Simulation summary

## bond cleavage in isolated GaH(PH$_3$)⁻ giving GaH⁻ + PH$_3$
ωB97M-V//ωB97X-D3(BJ) results
remark: not checked against measurements
0 K dissociation energy: 0.21 eV